## cubic K2SiF6 in Fm-3m, uniaxial [001] strain of +1.6%
DFT (PBE) results
remark: doubtful
harmonic mean of the directional hole effective masses: 6.269 mₑ

## Cr2SeTe in Pmn21, +2.4% uniaxial strain along [100]
DFT (PBEsol) results
net magnetic moment μ: 0.00 μB per atom

## HfZr2O6 in C2, -2.4% uniaxial strain along [100]
DFT (PBEsol) results
remark: doubtful
harmonic mean of the directional hole effective masses: 2.386 mₑ

## SnBrI, sheet, on the lattice of PbBrI
HSE06@PBE results
remark: doubtful
ionization energy: 6.71 eV